Calculations on a bilayer of α-In2Se3 (fourfold side up) on α-In2Se3 (fourfold side down) sliding from AbBcA BaCcB to AbBcA CbAaC stacking (at +1% biaxial strain, sites lettered from the bottom, anions in capitals) with optB86b-vdW (remark: not checked against measurements; sensitive to the choice of valence shells; a change to the β form may be easier than sliding) yield a sliding barrier of 25.78 meV per unit cell and a sliding barrier per area of 1.782 meV/Å².